DFT results

| crystal | symmetry | functional | density of electronic states g(E) within roughly 0.2 eV on either side of the Fermi level [states/eV per atom] | average Fermi velocity [10⁵ m/s] | Hill-averaged shear modulus G_H [GPa] | VRH Young's modulus [GPa] | stiffness matrix element C11 [GPa] | stiffness matrix element C12 [GPa] |
|---|---|---|---|---|---|---|---|---|
| Sc2PdRh | P4/mmm | HSE06 | 0.346 | 7.471 | 49.65 | 132.4 | 207.0 | 84.81 |